compound, case, theory, "mean Born effective charge of Zn, ⊥ c [e]", mean Z*33 of Zn (3 ∥ c) [e], "mean Born effective charge of Cd, ⊥ c [e]", mean Z*33 of Cd (3 ∥ c) [e], "mean Born effective charge of O, ⊥ c [e]", mean Z*33 of O (3 ∥ c) [e]
wurtzite ZnO alloyed with Cd at 25% of the cation sites, "(0001)-oriented film at 0% biaxial strain, single Zn36Cd12O48 special quasirandom structure", r²SCAN+rVV10, 2.14, 2.16, 2.23, 2.28, -2.16, -2.19